Simulation summary

* triclinic Tl<sub>2</sub>UO<sub>10</sub>P<sub>2</sub> (space group No. 2): r2SCAN meta-GGA avg. Bader vol. (Tl) 22.6 Å3, avg. Bader vol. (U) 14.8 Å3, avg. Bader vol. (P) 2.8 Å3, avg. Bader vol. (O) 15.2 Å3
* monoclinic Pt<sub>2</sub>Rh<sub>3</sub>Fe<sub>4</sub> (space group No. 12): r2SCAN meta-GGA avg. Bader vol. (Fe) 10.2 Å3, avg. Bader vol. (Rh) 15.6 Å3, avg. Bader vol. (Pt) 18.2 Å3
* SrVMoO6 (space group P1): r2SCAN+U avg. Bader vol. (Sr) 17.5 Å3, avg. Bader vol. (V) 7.0 Å3, avg. Bader vol. (Mo) 8.6 Å3, avg. Bader vol. (O) 14.8 Å3
* C6H6N2S (space group P21/c): r2SCAN+rVV10 avg. Bader vol. (C) 10.1 Å3, avg. Bader vol. (H) 5.2 Å3, avg. Bader vol. (N) 15.5 Å3, avg. Bader vol. (S) 30.9 Å3
* rhombohedral Zn<sub>3</sub>MgSb<sub>3</sub> (space group No. 148): r2SCAN meta-GGA avg. Bader vol. (Mg) 7.5 Å3, avg. Bader vol. (Zn) 16.8 Å3, avg. Bader vol. (Sb) 37.6 Å3
* trigonal GaBaLiF<sub>6</sub> (space group No. 149): r2SCAN meta-GGA avg. Bader vol. (Li) 2.9 Å3, avg. Bader vol. (Ba) 25.8 Å3, avg. Bader vol. (Ga) 6.5 Å3, avg. Bader vol. (F) 15.6 Å3
* rhombohedral Y<sub>8</sub>BTe<sub>4</sub>Se<sub>3</sub> (space group No. 166): r2SCAN+rVV10 avg. Bader vol. (Y) 16.5 Å3, avg. Bader vol. (B) 27.1 Å3, avg. Bader vol. (Te) 39.8 Å3, avg. Bader vol. (Se) 31.9 Å3
* monoclinic Bi<sub>2</sub>Pd<sub>3</sub>Te<sub>2</sub> (space group No. 12): r2SCAN meta-GGA avg. Bader vol. (Pd) 19.3 Å3, avg. Bader vol. (Bi) 25.8 Å3, avg. Bader vol. (Te) 29.6 Å3